First-principles data

Crystal & Symmetry & Method & Lightness (L*) & a* value & CIE b* & CIE 1976 a,b chroma \\
\hline
Heusler Pd$_2$SnY & - & r²SCAN & 78 & -5 & 31 & 31 \\
monoclinic Ga$_2$RuZr & P2$_1$/m, #11 & r²SCAN & 76 & 1 & 1 & 2 \\
Rb2CdGaSb2 & Ibam & r2SCAN+rVV10 & 71 & 3 & -2 & 4 \\
SrTaRh2 & P4/mmm & r²SCAN & 74 & -1 & 0.00 & 1 \\
orthorhombic Ba$_3$Ga$_9$Pt$_2$ & Immm, #71 & r²SCAN & 79 & 1 & 2 & 2 \\
cubic CdHg$_2$La & Fm$\bar{3}$m, #225 & r²SCAN & 79 & 9 & 8 & 12 \\
monoclinic BiPtSi & C2/m, #12 & r²SCAN & 80 & -3 & 3 & 4 \\
monoclinic Ag$_3$Mg$_9$Y & C2/m, #12 & r²SCAN & 85 & -1 & -1 & 1 \\
Nb3Mo4Cr & P4/mmm & r²SCAN & 83 & 1 & 3 & 4 \\
tetragonal Al$_6$Ca & P4/nbm, #125 & r²SCAN & 86 & -1 & -5 & 6 \\
orthorhombic AuHf$_2$Ni$_2$Zn$_3$Zr & Amm2, #38 & r²SCAN & 82 & -2 & 2 & 3 \\
MgCuAu2 & P4/mmm & r²SCAN & 87 & 3 & 1 & 3 \\
orthorhombic CaGa$_4$Sr & Immm, #71 & r²SCAN & 74 & 4 & 17 & 17 \\
tetragonal TiYZn$_2$ & P4/mmm, #123 & r²SCAN & 76 & 0.00 & 6 & 6 \\
tetragonal As$_3$Ba$_2$PPd$_4$ & P$\bar{4}$m2, #115 & r²SCAN & 73 & 5 & 30 & 31 \\
tetragonal Cu$_4$GeSi$_3$Sr$_2$ & P$\bar{4}$m2, #115 & r²SCAN & 78 & 2 & 25 & 25 \\
orthorhombic In$_3$Mg$_2$Sn$_3$ & Pmmm, #47 & r²SCAN & 93 & -1 & -1 & 1 \\
orthorhombic Ca$_2$IrP$_2$Pd & Pmc2$_1$, #26 & r²SCAN & 72 & 0.00 & 0.00 & 0.00 \\
rhombohedral Cu$_8$InY$_3$ & R3m, #160 & r²SCAN & 79 & 1 & -2 & 2 \\
Ni2PtCu5 & I4/mmm & r²SCAN & 83 & 1 & 4 & 4 \\
orthorhombic Au$_6$Pd$_5$Zr & Immm, #71 & r²SCAN & 80 & 2 & 0.00 & 2 \\
monoclinic Mo$_3$NbTaW & P2$_1$/m, #11 & r²SCAN & 81 & 2 & 0.00 & 2 \\
hexagonal GeSrZn & P$\bar{6}$m2, #187 & r²SCAN & 75 & -5 & 21 & 22 \\
orthorhombic LaSi$_4$Y$_2$ & Immm, #71 & r²SCAN & 75 & 1 & 9 & 9 \\